{"compound": "V2CoNi2Si4", "space_group": "P3m1", "method": "PET-OMat-S (machine-learned potential)", "lowest optical phonon at the zone centre (negative if imaginary) [cm⁻¹]": 106.2}
{"compound": "monoclinic CdSbTe2Cl", "space_group": "C2/m", "method": "SOGGA", "volume [Å³/atom]": 30}
{"compound": "tetragonal Sr2Pt4AgSb3", "space_group": "P-4m2", "system": "uniaxially strained by -4.5% along [001]", "method": "r2SCAN", "lattice constant a [Å]": 4.755, "lattice constant c [Å]": 10.02, "density [g/cm³]": 10.47, "mean distance to the nearest neighbour [Å]": 2.781, "shortest distance from Pt to its first shell of neighbours [Å]": 2.555, "longest distance from Pt to its first shell of neighbours [Å]": 2.684}
{"compound": "trigonal Mo2SSe3", "space_group": "P3m1", "method": "HSE06+D3(BJ)", "calculated band gap [eV]": 1.2}
{"compound": "rhombohedral RbScTe2", "space_group": "R-3m", "method": "LDA", "remark": "without LO-TO splitting", "highest zone-center phonon [cm-1]": 240}
{"compound": "InAl3As2Bi2", "space_group": "P3m1", "method": "r2SCAN", "formation energy [eV/atom]": -0.2}
{"compound": "tetragonal HfRhIn5", "space_group": "P4/mmm", "system": "P = 0.5 GPa", "method": "vdW-DF-cx", "density of states within about 0.2 eV of the Fermi level [states/eV per atom]": 0.412}
{"compound": "orthorhombic TiAgCoCu", "space_group": "Pmmm", "method": "MACE-MPA-0 (machine-learned potential)", "remark": "doubtful: it relaxed to a cell whose proportions differ from the given one's by over 8%", "shear modulus (Hill average) [GPa]": 39.81, "Young's modulus (Hill average) [GPa]": 108.4, "Poisson's ratio (Hill average)": 0.361, "longitudinal speed of sound in a polycrystal [km/s]": 4.715, "transverse speed of sound in a polycrystal [km/s]": 2.198, "elastic Debye temperature [K]": 305.6}
{"compound": "hexagonal ScZrN", "space_group": "P-6m2", "method": "rMS-RPBEl", "calculated band gap [eV]": 0.0}
{"compound": "monoclinic IrSbP", "space_group": "P21/c", "system": "biaxial ε_∥ = +0.8%, (001) plane", "method": "DD-RSH-CAM", "calculated band gap [eV]": 1.3}
{"compound": "cubic Ba4P2S", "space_group": "Fd-3m", "method": "PBEsol+D3(BJ)", "volume [Å³/atom]": 39}
{"compound": "In2Al2B3N7", "space_group": "Imm2", "method": "PBEsol", "remark": "doubtful: two programs disagree under PBEsol", "hole mass (harmonic mean over directions) [m_e]": 0.689}
{"compound": "monoclinic La2ScAlO6", "space_group": "C2/m", "method": "WC", "electron effective mass [m_e]": 0.88}
{"compound": "tetragonal Ba2RuFeO6", "space_group": "I4/mmm", "method": "PET-OMat-S (machine-learned potential)", "volume [Å³/atom]": 13}
{"compound": "BiOI", "system": "sheet, +1.5% biaxial strain in its plane", "method": "rSCAN", "electron effective mass [m_e]": 0.19}
{"compound": "LiAl2TaO6", "space_group": "R-3", "method": "M06-HF", "calculated band gap [eV]": 13.0}